The band of the Si-O stretch of OH bonded to Si and Ta (mixed with the Si-O stretch of OH bonded to Si; one mode per cell) at the reacting site before the step Ta-O-H* + HfCl4 → Ta-O-HfCl3* + HCl (earlier: TaCl5 binds at O-H and loses Cl as HCl, then H2O replaces the grafted group's Cl with OH, releasing HCl (four times)) on α-cristobalite SiO2(101) with a single-silanol density of 4.9 nm⁻² (1.6 nm² cell) was studied in rev-vdW-DF2 (remark: such values missed their lab check in r2SCAN+rVV10), where its harmonic frequency equals 862 cm⁻¹. The band of the bend of OH bonded to Ga and In (the 3rd highest in wavenumber of 3 such; one mode per cell) at the reacting site after the step O-H* + O-SiH2(NEt2)* → (O)2SiH2* + HNEt2 (earlier: SiH2(NEt2)2 binds at O-H and loses NEt2 as HNEt2) on amorphous InGaZnO4 surface model (OH coverage = 6.9 nm⁻²) (1.2 nm² cell) was studied in r2SCAN+rVV10 (remark: such values missed their lab check in r2SCAN+rVV10; one small patch, and a learned potential made the glass; the product may have lower forms), where its harmonic frequency equals 817 cm⁻¹ and its ν̃_harm with H replaced by ²H equals 598 cm⁻¹. Within DFT-PBEsol, the band of the symmetric Ru-Si stretch of SiH bonded to three Ru (one mode per cell) at the reacting site after the step SiH3(NiPr2) → SiH3* + NiPr2* on Ru(0001) with no preadsorbed species (1.0 nm² cell) (remark: such values missed their lab check in r2SCAN+rVV10; the product may have lower forms) is found to have a harmonic frequency of 405 cm⁻¹. The band of the Ge-S stretch of SH bonded to Ge (one mode per cell) at the reacting site after the step S-H* + MoO2Cl2 → S-MoO2Cl* + HCl on Ge(100)-(2×1), with one SH and one H on each dimer, and every SH on the same side of the row (1.3 nm² cell) was studied in r2SCAN+rVV10 (remark: the product may have lower forms), where its harmonic frequency equals 380 cm⁻¹ and its ν̃_harm with H replaced by ²H equals 372 cm⁻¹. Within r2SCAN+rVV10, the band of the antisymmetric W-Cl stretch of Cl bonded to Mo and W (one mode per cell) at the reacting site before the step WCl4* → WCl3* + Cl* (earlier: WCl5 dissociates at its bond to Cl) on Mo(110) with no preadsorbed species (1.1 nm² cell) (remark: such values missed their lab check in r2SCAN+rVV10) is found to have a harmonic frequency of 309 cm⁻¹. Y on Ge's site next to interstitial H in α-quartz GeO2 [P3121] (charge 0, C1 symmetry, local vibrational mode: the 2nd highest of 4, a bend or wag of H across its bond to O) was studied in HSE06 at r2SCAN's lattice, where its harmonic vibrational frequency (72-site supercell, single k-point) equals 1173 cm⁻¹. Within r2SCAN+rVV10, the band of the Hf-O stretch of O bonded to Hf and Si (one mode per cell) at the reacting site after the step O-H* + SiMe3Cl → O-SiMe3* + HCl on hydroxylated monoclinic HfO2(-111), with 2.3 terminal OH and 2.3 bridging OH per nm² (1.3 nm² cell) (remark: such values missed their lab check in r2SCAN+rVV10; the product may have lower forms; less sure, as it couples to atoms that were held) is found to have a harmonic frequency of 426 cm⁻¹ and a ν̃_harm with H replaced by ²H of 402 cm⁻¹. The band of the twist of NH2 bonded to Hf and Si (mixed with the rock of NH2 bonded to Si; the higher in wavenumber of 2 such; one mode per cell) at the reacting site after the step N-H* + N-Hf(NH2)3* → (N)2Hf(NH2)2* + NH3 (earlier: HfCl4 binds at N-H and loses Cl as HCl, then NH3 replaces the grafted group's Cl with NH2, releasing HCl (three times)) on β-Si3N4(0001) with NH2 and NH coverages of 6.0 and 6.0 nm⁻² (1.5 nm² cell) was studied in rev-vdW-DF2 (remark: such values missed their lab check in r2SCAN+rVV10; the product may have lower forms), where its harmonic frequency equals 951 cm⁻¹. O on P's site next to P on In's site in zinc-blende InP [F-43m] (charge +1, C3v symmetry, local vibrational mode: the highest of 7 found about its light atoms, 2-fold degenerate) was studied in DFT (r2SCAN) (remark: further local modes may be missing), where its harmonic vibrational frequency equals 433 cm⁻¹, its harmonic vibrational frequency (64-site supercell, single k-point) equals 433 cm⁻¹ and its harmonic LVM frequency with the defect's ¹⁶O replaced by ¹⁸O equals 410 cm⁻¹. Within DFT (r2SCAN), Al on La's site next to a vacancy of O in hexagonal La2O3 [P-3m1] (charge -1, at a 4-fold site of O, C1 but nearly Cs symmetry, local vibrational mode: the 2nd highest of 2, mainly a stretch of O-Al) (remark: its lab check passed, but had no case like this; may lie within the host's longitudinal optical band) is found to have a harmonic vibrational frequency of 575 cm⁻¹ and an ω_harm (¹⁶O→¹⁸O, one O at 1.85 Å from defect Al) of 562 cm⁻¹. Within DFT (r2SCAN), a substitutional germanium impurity at the gallium site paired with a substitutional magnesium impurity at the gallium site in wurtzite gallium nitride (charge 0, C1 symmetry, local vibrational mode: the highest of 4, mostly of atoms other than the defect's Mg) (remark: may lie within the host's longitudinal optical band) is found to have a harmonic vibrational frequency of 757 cm⁻¹. The band of the antisymmetric Si-C stretch of CH3 bonded to Si (one mode per cell) at the reacting site after the step O-H* + O-SiMe2(NMe2)* → (O)2SiMe2* + HNMe2 (earlier: SiMe2(NMe2)2 binds at O-H and loses NMe2 as HNMe2) on α-Al2O3(0001) (hydroxylated, bridging OH: 15.3 nm⁻²) (1.4 nm² cell) was studied in rev-vdW-DF2 (remark: such values missed their lab check in r2SCAN+rVV10; the product may have lower forms), where its harmonic frequency equals 667 cm⁻¹. A substitutional lithium impurity at the gallium site paired with a substitutional silicon impurity at the gallium site in beta-gallium oxide [C2/m] (charge +1, at a 4-fold site of Ga, C1 symmetry, local vibrational mode: the 2nd highest of 3, mainly a stretch of O-Si) was studied in HSE06 at r2SCAN's lattice (remark: its lab check passed, but had no case like this; may lie within the host's longitudinal optical band), where its harmonic vibrational frequency equals 864 cm⁻¹. The band of the As-H stretch of AsH2 bonded to Si (the higher in wavenumber of 2 such; one mode per cell) at the reacting site after the step AsH3(g) → AsH2* + H* (at the two atoms of one dimer (bare Si and bare Sn)) on clean 2×1-reconstructed Si(001) surface (2.4 nm² cell) was studied in rev-vdW-DF2 (remark: the product may have lower forms), where its harmonic frequency equals 2055 cm⁻¹. Within DFT (r2SCAN), interstitial H next to interstitial H in cubic Sc2O3 [Ia-3] (charge 0, C1 symmetry, local vibrational mode: the 3rd highest of 4, mainly a rattling of the whole H2 molecule) (remark: the structure may be metastable in r2SCAN) is found to have a harmonic vibrational frequency of 903 cm⁻¹. Within RPBE at r2SCAN's lattice, silicon on the carbon site paired with silicon on the carbon site in 4H-silicon carbide (4H polytype, charge +1, Cs symmetry, local vibrational mode: the 2nd highest of 3, in a phonon gap) (remark: its lab check passed, but had no case like this) is found to have a harmonic vibrational frequency of 651 cm⁻¹.